crystal; symmetry; system; method; remark; result
GeH4 on fluorinated cubic bixbyite In2O3(111) with F_br at 3.4 nm⁻²; -; coverage 0.56 per nm², reacted: split into GeH3 (on O) and H (on O), 1 Ge-H bond opened; RPBE-D3//r2SCAN+rVV10; "not checked against measurements; electrons probably enter the slab's conduction band, so it's sensitive to the cell and method; other products may be lower"; reaction energy for chemisorption from the gas, with reaction at the surface (negative = exothermic) -0.86 eV
InP; F-43m; Ge_In at the P-core Lomer edge dislocation, Burgers vector 1/2⟨110⟩, line along ⟨110⟩, glide plane (001), core structure: 5/7 ring, one defect per 16.7 Å of line; HSE06 on r2SCAN geometries; "the same calculation in r2SCAN missed its lab check in Si; includes the potential of a charged line, which depends on the cell; the crystal between the cell's cores is strongly sheared"; dislocation binding energy of the defect with charge +1, positive if attractive 0.61 eV